First-principles data

Q: What does LDA give for wurtzite AlN containing 33.3 at.% indium relative to total cations ((0001) film at +1% biaxial strain, one quasi-random Al32In16N48 cell) (remark: the same calculation in r2SCAN+rVV10 missed its lab check)?
A: The εxx^∞ (x ⊥ c) is 5.38 and the out-of-plane optical dielectric constant (parallel to c) is 5.60.

Task: estimate the ωB97M-V//PBE0-D3(BJ) result for gaseous AuCl.
Answer: spin multiplicity 2S+1 of the electronic ground state 1

Q: What does r2SCAN on r2SCAN+rVV10 geometries give for a surface Si atom (bonded to 3 Si, and to C of the adsorbate; 0.3 Å below the adsorbate-free surface's top heavy atom; one of 4 alike) beside intact adsorbed benzene on bare Si(100) p(2×2) surface with tilted dimers (coverage 0.85 per nm²)?
A: The Bader atomic charge q(Si) in the electronic ground state is 0.60 e, the Bader charge on core-ionised Si, counting the hole's positive charge is -0.83 e and the highest minus lowest initial-state Si 2p3/2 core-level shift (CLS) among like atoms is 0.17 eV.

Task: estimate the HSE06 on r2SCAN geometries result for an O atom (bonded to 3 Ga; to 3 Ga and 1 Zn without the defect; 2.69 Å from the defect) at an O vacancy holding one H (charge +1; as H on metal; the missing O was bonded to 2 In and 1 Ga; nearest metals In at 2.0 Å, Ga at 2.0 Å, In at 2.1 Å, Ga at 3.0 Å and In at 3.5 Å) in InGaZnO4 in a low-density amorphous state at 5.24 g/cm³ (remark: such values missed their lab check; a learned potential made the glass).
Answer: ¹⁷O NMR quadrupolar coupling parameter C_Q -3.85 MHz

Q: What does rev-vdW-DF2 give for subsurface hydrogen occupying an interstitial position in Pd(111) (1.7 H atoms/nm², most stable site 2.15 to 4.3 Å deep)?
A: The max. host atom displacement is 0.04 Å and the host deformation energy is 0.04 eV.

Q: What does r2SCAN on r2SCAN+rVV10 geometries give for an N atom (in C3H9AlNO; bonded to 2 H and Al; accepting an H bond from N, donating an H bond to N) of the adsorbed product of the step N-AlMe(OiPr)* + NH3 → N-Al(NH2)(OiPr)* + CH4 (earlier: AlMe2(OiPr) monomer binds at N-H and loses Me as CH4) on AlN(10-10) with 1 ML of NH2 on Al and 1 ML of H on N (1 ML = one per top-layer atom of that element) (coverage 1.08 per nm²) (remark: the product may have lower forms)?
A: The Bader atomic charge q(N) in the electronic ground state is -1.63 e, the Bader charge on core-ionised N, counting the hole's positive charge is -1.41 e and the adsorbate's uptake of Bader electrons in response to core ionisation (overstates the charge transfer) is 0.19.

Q: What does transition-state theory on ωB97M-V//r2SCAN+rVV10 give for the reaction O-H* + Hf(OiPr)4 → O-Hf(OiPr)3* + iPrOH (Hf(OiPr)4 = tetraisopropoxohafnium) on a-TiO2 with an OH site density of 4.1 sites/nm² (1.46 nm² cell, gas at 10 Pa) (remark: r2SCAN+rVV10 missed its lab check on sticking probabilities; no saddle was found; one patch of a glass that a learned potential made; the path is probably at a poor site)?
A: The lg of the reactive collision probability at the surface at 250 °C is 0.0.

Q: What does LAK on r2SCAN geometries give for an In atom (bonded to 6 O; 3.94 Å from the defect) at an O vacancy holding one H (charge -1; as H on metal; the missing O was bonded to 3 In and 1 Zn; nearest metals In at 1.9 Å, In at 2.2 Å, In at 2.2 Å, In at 2.4 Å and Zn at 2.9 Å) in amorphous In-Ga-Zn oxide (In:Ga:Zn = 4:2:3) (remark: such values missed their lab check, which had only other elements; a learned potential made the glass; it may ionize in a larger cell; metals trap two of the electrons, and in HSE06 such forms are almost never as stable as charge +1)?
A: The QCC C_Q for In-115 is -213 MHz.

Task: estimate the r2SCAN on r2SCAN+rVV10 geometries result for the 180° wall between polar domains on the (11-20) plane of wurtzite Al0.250Ga0.750N (the armchair inversion boundary, one random arrangement of 240 sites) (remark: not checked against measurements).
Answer: domain wall formation energy (DWE) 362 mJ/m² and average domain wall migration barrier per unit area for a one-step advance of a flat wall 341 mJ/m²

Q: What does rev-vdW-DF2 give for CCN adsorbed on the Co/Si-terminated CoSi(100) surface?
A: The shortest adsorbate-to-substrate C–Si bond distance is 1.84 Å, the shortest adsorbate-to-substrate C–Co bond distance is 2.13 Å, the shortest adsorbate-to-substrate N–Co bond distance is 2.18 Å, the d(C–C) in the adsorbate is 1.40 Å and the r(C–N) within the adsorbate is 1.19 Å.

Q: What does ωB97M-V//ωB97X-D3(BJ) give for the formation of the loosely bound complex Cu(C2H4)⁻ and a free Cl atom by DEA to CuCl(C2H4) in the gas phase (remark: not checked against measurements)?
A: The 0 K thermochemical threshold energy is 4.16 eV.

Task: estimate the ωB97X-D3(BJ) result for gaseous Ir(Me-amd)(cod)⁺ (doublet, cation of: (1,5-cyclooctadiene)(N,N'-dimethylacetamidinato)iridium).
Answer: zero point energy (ZPE) 8.656 eV

Task: estimate the RPBE//rev-vdW-DF2 result for an adlayer of atomic N on Si-terminated C54-TiSi2(111) (1.36 nm² cell) (remark: not checked against measurements; the surface itself rearranges; lies above a mixture of thinner and denser layers in rev-vdW-DF2).
Answer: E_form per adsorbate (mean, 6.6 nm⁻², N2(g) reference) -0.70 eV, E_form per adsorbate (mean, 8.8 nm⁻², N2(g) reference) -0.67 eV, E_form per adsorbate (mean, 13.2 nm⁻², N2(g) reference) -0.65 eV and E_form per adsorbate (mean, 15.4 nm⁻², N2(g) reference) -0.65 eV

Q: What does LAK on r2SCAN geometries give for an O atom (bonded to 2 In and 1 Ga at 1.86 to 2.22 Å) in amorphous InGaZnO_x (In/Ga/Zn molar ratio 3/1/2) (defect-free, quenched sample 2) (remark: such values missed their lab check; a learned potential made the glass)?
A: The ¹⁷O NMR quadrupolar coupling parameter C_Q is 4.05 MHz.

Q: What does ωB97M-V//ωB97X-D3(BJ) give for the gas-phase dissociation SiF3(OiPr)⁻ → SiF2(OiPr) + F⁻ (remark: not checked against measurements; the ion is at best metastable; a dipole-bound anion wouldn't show in this basis)?
A: The dissociation energy D_0 is 3.01 eV.

Q: What does ωB97M-V/C-PCM//B3LYP-D4 give for the aqueous cleavage of the Si-N bond of Si(OH)3-NHSiH3 (a cluster model of silicon nitride) by HF with H3O⁺ (3 further explicit waters, etchant at 1 mol/L, its parts already together, associative path) (remark: this method missed its lab check; ωB97M-V's Si-N barriers are far below those from measured etch rates)?
A: The largest free energy barrier at 25 °C measured from the reactants or any preceding minimum is 23.2 kJ mol⁻¹ and the log10 of the per-bond transition state theory rate in s⁻¹ at 25 °C with 1 M preformed etchant complex is 8.7.

Q: What does one-shot HSE06 on r2SCAN+rVV10 orbitals and geometries give for a freestanding HfO2 membrane with (001) faces and 6 cation layers, derived from the polar oIII polymorph (Pca2_1) (polar axis c, 1×2 cell, with 2 × (OH⁻ added on the positive face and H⁺ added on the negative face), doped with 2 In for Hf and 1 O vacancy per 52 Å² cell, dopants in the outermost cation layer at the polarization's negative face) (remark: the same calculation in r2SCAN+rVV10 missed its lab check)?
A: The segregation energy from the film's middle (negative if favorable) is -0.309 eV per In.

Task: estimate the r2SCAN on r2SCAN+rVV10 geometries result for a surface O atom (bonded to H and Si; accepting an H bond from N, donating an H bond to N; level with the surface's top heavy atom; one of 9 alike) of β-Si3N4(0001) with 6.0 OH and 6.0 NH per nm² (remark: the surface is metastable, as it has a lower form).
Answer: Bader atomic charge q(O) in the electronic ground state -1.48 e and Bader charge on core-ionised O, counting the hole's positive charge -0.88 e

Q: What does r2SCAN+rVV10 give for the reaction [C2F3O2]* + HfCp(NMe2)3 → NMe2* + [C2F3O2]Hf(C5H5)(NMe2)2* (HfCp(NMe2)3 = (cyclopentadienyl)tris(dimethylamido)hafnium) at a full inhibitor layer of CF3COOH (bound by CF3COOH + OH* → C2O2F3* + H2O; 4.2 per nm²) on a-HfO2 with an OH site density of 6.7 sites/nm² (1.19 nm² cell) (remark: an unconfirmed saddle; one patch of a glass that a learned potential made)?
A: The qB(reacting O, TS) from Bader charge analysis is -1.29 e and the qB(reacting N, TS) from Bader charge analysis is -1.25 e.

Q: What does RPBE at r2SCAN's lattice give for the complex formed by an O-site vacancy and a substitutional C impurity at the Si site in alpha-quartz SiO2 (P3_221) (charge +2, C1 symmetry) (remark: further local modes may be missing)?
A: The average distance between the defect C atom and 3 neighboring O atoms is 1.294 Å.

Q: What does HSE06 give for Al on Ge's site in α-quartz GeO2 (P3121) (remark: not checked against measurements)?
A: The emission linewidth at 300 K for electron capture by the 0 charge state is 0.75 eV.

Task: estimate the r2SCAN ΔSCF on r2SCAN+rVV10 geometries result for a C atom (in C2H6Ga; bonded to 3 H and Ga; one of 2 alike) of the adsorbed product of the step GaMe3 → GaMe2* + Me* on adsorbate-free Ir(111) (coverage 0.98 per nm²) (remark: its lab check passed, but had no case like this; the product may have lower forms).
Answer: carbon 1s electron binding energy below the Fermi level after calibration against a single experimental peak 282.64 eV

Task: estimate the HSE06 ΔSCF result for an Al atom (bonded to 5 O at 1.79 to 1.97 Å; 1.4 Å into the amorphous Al2O3 from the interface) in a stack of Al2O3 on Ga-terminated GaSb(001) (remark: atoms' shifts narrowly missed their lab check; one small model of the interface; the frozen core made Al's shifts 12% off in test molecules).
Answer: Al 2p core-level shift with respect to the mean binding energy in the a-Al2O3 interior -0.18 eV

Task: estimate the HSE06 ΔSCF result for a Si atom (bonded to 4 O at 1.53 to 1.69 Å; 1.5 Å from the defect's centre; 4.0 Å into the amorphous SiO2 from the interface) at an O dangling bond (backed by one Si) (charge -1; 5.5 Å into the amorphous SiO2 from the interface) in a stack of SiO2 on (001) silicon (model 3) (remark: atoms' shifts narrowly missed their lab check; one small model of the interface; the frozen core made Si's shifts 12% too large in test molecules).
Answer: Si 2p binding energy shift with respect to the same atom without the defect -2.72 eV

Q: What does PBE0-D3(BJ)//ωB97X-D3(BJ) give for the polar dissociation of an isolated FeH(CO)3 molecule to Fe(CO)3⁺ and H⁻ by electron impact (remark: not checked against measurements)?
A: The 0 K thermochemical threshold energy is 8.98 eV.

Task: estimate the PBE0-D3(BJ)//ωB97X-D3(BJ) result for the ligand-exchange pathway from GaF3 + AlI3 to GaF2I + AlFI2 in the gas phase (remark: not checked against measurements).
Answer: ΔH of reaction at 298 K -79.1 kJ mol⁻¹

Task: estimate the harmonic transition-state theory on rev-vdW-DF2 result for the surface reaction Al(CH3CH(CH2)CH3)2I(ads) → Al(CH3CH(CH2)CH3)I(ads) + CH3CH(CH2)CH3(ads) on Al3Sc(111) with mixed Al/Sc termination (remark: this method missed its lab check on barriers).
Answer: log10 of the backward rate constant in site⁻¹ s⁻¹ at 300 °C and unit coverages 5.8 and reactive sticking coefficient at 300 °C (log10) 0.0

Task: estimate the ωB97X-D3(BJ) result for gaseous AsH2Cl⁻ (doublet, anion of: chloroarsine).
Answer: centre-to-ligand As–H distance 1.519 Å, As–Cl distance 2.895 Å, Cl-As-H bond angle (min.) 85 degrees, maximum Cl–As–H valence angle 86 degrees and ∠H–As–H 92 degrees

Task: estimate the transition-state theory on rev-vdW-DF2//r2SCAN+rVV10 result for the reaction O-H* + Ru(tmm)(CO)3 → O-Ru(CO)3(tmm·H)* (Ru(tmm)(CO)3 = tricarbonyl(trimethylenemethane)ruthenium) at a full inhibitor layer of ethanol (bound by EtOH + OH* → C2H5O* + H2O; 5.4 per nm²) on amorphous Al2O3 with 7.2 OH per nm² (1.11 nm² cell, gas at 10 Pa) (remark: not checked against measurements; from a constrained structure, not a true saddle; one patch of a glass that a learned potential made; the slab has a lower form; with estimated vibrations).
Answer: log10 of the rate constant from the adsorbed state in s⁻¹ at 250 °C -32.8

Q: What does RPBE on rescaled r2SCAN geometries give for a freestanding 3.04 nm thick membrane with (110) surface orientation, made of NiAl (Pm-3m) (15 atomic layers, with 8.6 F atoms/nm² adsorbed in an ordered layer on the top face) (remark: not checked against measurements)?
A: The adsorption energy per F atom relative to ½ F2 (negative = bound, no ZPE) is -3.45 eV.

Task: estimate the PBE0-D3(BJ) on r2SCAN+rVV10 geometries result for the reaction Si-O + NH3 → Si-NH2 + H-O of one molecule with one Si-O bond in p-OSG (SiCOH) with 2 CH3 per 3 Si (cell composition Si27C18O45H54) (at one 1.62 Å bond picked as typical, with the attacked Si bonded to 3 O and 1 C, and the leaving O to 2 Si at an angle of 141° to the bond) (remark: not checked against measurements; the glass is a bond-switching model).
Answer: encounter complex energy relative to the infinitely separated molecule and glass -0.29 eV

Q: What does CCSD(T)//ωB97X-D3(BJ) give for the gas-phase dissociative electron attachment e⁻ + MoCl2(OMe) → MoCl2 + OCH3⁻ (remark: not checked against measurements)?
A: The 0 K thermochemical threshold energy is 2.40 eV.